Calculated properties

According to HSE12, a slab cut parallel to the (100) plane of BaPtAuBi2 (film thickness ~10 Å, plane indexed on the ordered lattice, Sb replacing the outermost Bi atoms) has a density of states within about 0.2 eV of the Fermi level of 0.298 states/eV per atom.
At the MACE-MPA-0 (machine-learned potential) level, CaScCuSe3 (space group P2_1/m, No. 11) shows a bulk modulus of 50 GPa.
At the DFT-r2SCAN level, the (010) surface of CaYO2Cl (space group C2/m) (5.9 Å film) shows a surface energy of 0.86 J/m2.
At the DFT-PBEsol level, neutral Co on the Hf site (Co_Hf) in HfIrCoAl (space group F-43m, No. 216) (32-atom supercell) shows a density of states within about 0.4 eV of the Fermi level of 0.512 states/eV per atom, a spin polarisation near the Fermi level of 8.52 %, a net spin moment of the cell of 9.219 μB and a largest spin moment on one atom of 1.244 μB.
According to SevenNet-0+D3(BJ) (machine-learned potential), YSeS (space group P1, No. 1) has a bulk modulus of 63 GPa.
At the DFT-HSE06 level, InGa3N2As2 (space group P3m1, No. 156) shows a calculated gap between filled and empty levels of 0.000 eV.
According to DFT (LDA), a nanosheet of IrSnS4 (space group C2/m, No. 12) (2 layers thick) has a work function of 6.39 eV.
At the HSEsol level, a neutral Cu monovacancy (V_Cu) in CuInSn2 (space group P4/mmm, No. 123) (32-atom supercell) shows a density of states within about 0.4 eV of the Fermi level of 0.350 states/eV per atom.